Calculations on AlSe (space group P63/mmc) with r²SCAN+rVV10 yield a K/μ of 1.67, a speed of longitudinal sound waves of 3.98 km s⁻¹, a vt of 2.29 km s⁻¹, a vm of 2.55 km s⁻¹, a Debye temperature TD of 259 K and a glass limit of κ_lat of 0.56 W/mK.